Simulation summary

We ran LAK on r2SCAN geometries on an O atom (bonded to 4 In; 3.52 Å from the defect) at an O vacancy holding one H (charge +1; as H on metal; the missing O was bonded to 3 In and 1 Ga; nearest metals In at 2.0 Å, Ga at 2.0 Å, In at 2.7 Å, In at 3.3 Å and Ga at 3.6 Å) in amorphous In-Ga-Zn-O (In:Ga:Zn = 2:1:1) (remark: such values missed their lab check; a learned potential made the glass) and found that its nuclear quadrupole coupling constant C_Q of ¹⁷O is -1.32 MHz.
We ran HSE06 on r2SCAN geometries on an O atom (bonded to 2 Ga and 1 Zn; 3.97 Å from the defect) at interstitial H (charge -1; as H on metal; nearest metals In at 1.9 Å, In at 2.1 Å, In at 2.8 Å, In at 2.8 Å and Zn at 2.9 Å) in amorphous InGaZnO4 of low density (4.75 g/cm³) (remark: such values missed their lab check; a learned potential made the glass; the structure isn't a minimum in HSE06; usually not the lowest form at this charge) and found that its nuclear quadrupole coupling constant C_Q of ¹⁷O is 5.53 MHz.
When an O atom (of a hydroxyl; neighbours Ga at 1.88 Å (which has 4 O), Zn at 1.97 Å (4 O), Zn at 2.39 Å (5 O); H at 0.981 Å; 0.98 Å from the defect) at interstitial H (charge +1; as a hydroxyl; nearest metals Ga at 2.3 Å, Zn at 2.4 Å, Zn at 2.7 Å, Zn at 2.7 Å and Ga at 3.2 Å) in amorphous In-Ga-Zn-O (In:Ga:Zn = 1:3:2) is calculated with HSE06 on r2SCAN geometries (remark: such values missed their lab check; a learned potential made the glass; the sign means little, as η is near 1), the nuclear quadrupole coupling constant C_Q of ¹⁷O is 5.53 MHz and the EFG tensor asymmetry is 0.96.
When an O atom (bonded to 2 In and 1 Zn; 3.10 Å from the defect) at interstitial H (charge -1; as a hydroxyl; nearest metals Zn at 2.5 Å, In at 2.6 Å, In at 2.6 Å, In at 3.0 Å and In at 3.3 Å) in amorphous In-Ga-Zn-O (In:Ga:Zn = 10:1:1) is calculated with HSE06 on r2SCAN geometries (remark: such values missed their lab check; a learned potential made the glass; it may ionize in a larger cell; metals trap two of the electrons, and in HSE06 such forms are almost never as stable as charge +1), the nuclear quadrupole coupling constant C_Q of ¹⁷O is 5.25 MHz.
We ran LAK on r2SCAN geometries on an O atom (bonded to 3 Ga; 2.84 Å from the defect) at interstitial H (charge +1; as a hydroxyl; nearest metals Ga at 2.4 Å, Ga at 2.5 Å, Ga at 3.0 Å, Ga at 3.3 Å and Ga at 3.4 Å) in amorphous Ga2O3 (remark: such values missed their lab check; a learned potential made the glass) and found that its nuclear quadrupole coupling constant C_Q of ¹⁷O is 5.67 MHz.